Calculated properties

decomposition of surface-bound CHCCH to surface-bound CHCC and hydrogen adatom on Mo(111) by rev-vdW-DF2 → C-H distance in the transition state (breaking bond) 1.50 Å, magnitude of the transition state's imaginary frequency (rigid slab) 1020 cm-1, net Bader charge on the adsorbate in the transition state -1.83 e, zero-point correction to the forward barrier -0.16 eV
Si(100)-(2×1) with the dangling bond of every dimer atom saturated by one H, Ta atom (bonded to H and 5 Cl) of intact adsorbed TaCl5, coverage = 0.85/nm2 by r²SCAN on r²SCAN+rVV10 geometries (remark: less sure, as electrons probably drifted into a level that the hole pulls down) → Bader charge of Ta (with the core hole, counting its charge) 2.15 e, adsorbate's gain of Bader electrons with the core hole (which overstates the charge transfer) 0.29